DFT results

Formula	Case	Method	Remark	Result
gaseous Ge(OEt)4	name: tetraethoxygermane	B2GP-PLYP-D3(BJ)//ωB97X-D3(BJ)	not checked against measurements; the ion is at best metastable	AEA -0.14 eV; vertical detachment energy of the anion 1.92 eV
gaseous CH3C(O)CHC(CH2)OH	-	ωB97M-V//ωB97X-D3(BJ)	not checked against measurements	AEA 2.06 eV
gaseous Rh(EtCp)2	name: bis(ethylcyclopentadienyl)rhodium	ωB97M-V//ωB97X-D3(BJ)	not checked against measurements; a ground state's spin is unsure	AEA 0.28 eV; vertical detachment energy of the anion 0.97 eV
gaseous Rh(O)H	name: hydridooxorhodium	CCSD(T)//ωB97X-D3(BJ)	not checked against measurements; a ground state's spin is unsure	AEA 1.88 eV; vertical detachment energy of the anion 1.94 eV
gaseous Li(O2CH)	name: (formato)lithium	PBE0-D3(BJ)//ωB97X-D3(BJ)	not checked against measurements; more diffuse functions might bind the anion more	AEA 0.30 eV; vertical detachment energy of the anion 0.33 eV
gaseous HfCp(NH2)3	name: triamido(cyclopentadienyl)hafnium	PBE0-D3(BJ)//ωB97X-D3(BJ)	not checked against measurements; the ion is at best metastable	AEA -0.79 eV; vertical detachment energy of the anion 0.37 eV
gaseous CHF2OCH3	name: difluoromethyl methyl ether	r²SCAN-D4//ωB97X-D3(BJ)	not checked against measurements; the ion is at best metastable	AEA (anion consists of loosely bound fragments) 0.23 eV; VDE of the anionic complex of weakly interacting fragments 4.02 eV
gaseous Rh(CO)2	name: dicarbonylrhodium	ωB97M-V//ωB97X-D3(BJ)	not checked against measurements; unsure, as CCSD(T) disagrees	AEA 1.82 eV; vertical detachment energy of the anion 2.16 eV
gaseous InBr2(py)	name: dibromo(pyridine)indium	ωB97M-V//ωB97X-D3(BJ)	not checked against measurements	AEA (anion consists of loosely bound fragments) 2.72 eV
gaseous WCp2H2	name: bis(cyclopentadienyl)dihydridotungsten	PBE0-D3(BJ)//ωB97X-D3(BJ)	not checked against measurements; the ion is at best metastable	AEA -0.77 eV; vertical detachment energy of the anion 0.71 eV
gaseous SbCl2	name: antimony dichloride	B2GP-PLYP-D3(BJ)//ωB97X-D3(BJ)	not checked against measurements; a ground state's spin is unsure	AEA 1.82 eV; vertical detachment energy of the anion 1.91 eV
gaseous TeO2F2	name: difluorodioxotellurium	r²SCAN-D4//ωB97X-D3(BJ)	this method's mean absolute error is over its lab check's limit	AEA 3.43 eV
gaseous RuCp	name: (cyclopentadienyl)ruthenium	PBE0-D3(BJ)//ωB97X-D3(BJ)	not checked against measurements; a ground state's spin is unsure	AEA 0.55 eV; vertical detachment energy of the anion 0.87 eV
gaseous Ge(GeH3)Cl2	name: dichloro(germyl)germanium	ωB97M-V//ωB97X-D3(BJ)	not checked against measurements	AEA 3.11 eV
gaseous BMe(SMe)	name: (methanethiolato)(methyl)boron	ωB97M-V//ωB97X-D3(BJ)	not checked against measurements	AEA 0.52 eV
gaseous (CH3)2CCHO	-	ωB97M-V//ωB97X-D3(BJ)	not checked against measurements	AEA 1.36 eV